B₂FeO₆V (R32, #155) by spin-polarised G₀W₀@HSE06 (with PBEsol+U's spin-orbit coupling added) -> exchange splitting of the conduction band minimum from G0W0 on top of HSE06 including spin-orbit coupling 0.00 eV, fundamental gap from one-shot GW on top of HSE06 including spin–orbit effects 3.24 eV, energy of the lowest unoccupied d state above the CBM (G0W0 on HSE06, with SOC) 0.00 eV